Simulation summary

[TM] RuCuAl₆ (space group Fm3̄m, no. 225) (remark: doubtful): density of states within about 0.2 eV of the Fermi level = 0.403 states/eV per atom
[r²SCAN] SrAl (space group I4/mmm), on the lattice of BaAl: density of states within about 0.2 eV of the Fermi level = 0.627 states/eV per atom